{"compound": "ScMn2Ga5", "space_group": "No. 139", "method": "r²SCAN", "largest atomic moment [μB]": 3.40, "magnetisation [T]": 0.00, "size of the spin polarisation at Fermi level [%]": 0.00, "lead of parallel spins over the best other order [meV per magnetic atom]": -13}
{"compound": "Aurivillius-phase barium bismuth niobate", "method": "r²SCAN", "net moment [μB/atom]": 0.0}
{"compound": "Zr5Sn3N", "space_group": "No. 193", "method": "the bands' velocities (r2SCAN, with PBEsol's spin-orbit correction)", "plasma energy in r2SCAN, with any correction for spin-orbit coupling [eV]": 2.44}
{"compound": "(111)-oriented Cu2ZnGeTe4 surface", "space_group": "No. 121", "method": "r2SCAN+rVV10", "surface energy [J/m2]": 0.6}
{"compound": "güggenite (Cu2MgO3)", "method": "r2SCAN+U", "shear modulus [GPa]": 70, "Young's modulus [GPa]": 174}
{"compound": "infinite-layer SrFeO2", "method": "r²SCAN", "energy of formation [eV/atom]": -2.2}
{"compound": "(203)-oriented Sc3GaS surface", "space_group": "No. 62", "method": "r²SCAN", "work function [eV]": 3.4}
{"compound": "PtAu", "space_group": "No. 123", "method": "r²SCAN", "bulk modulus [GPa]": 207}